{"compound": "GaN3Sc2", "space_group": "#47", "system": "on the lattice of Sc2InN3", "method": "HSE06", "theoretical min. direct gap [eV]": 1.640}
{"compound": "AsLi2Mg2P", "space_group": "#115", "system": "1 + 1 superlattice", "method": "r2SCAN", "electron effective mass m* [m_e]": 0.30}